Calculated properties

At the r2SCAN+rVV10 level, the reaction O-H* + InEt3 → O-InEt2* + C2H6 (first ligand exchange) on hydroxylated α-Al₂O₃ (0001) with a bridging OH density of 15.3 nm⁻² (computational cell spanning 1.37 nm^2) shows a newly formed In–O bond distance in the final state of 2.09 Å.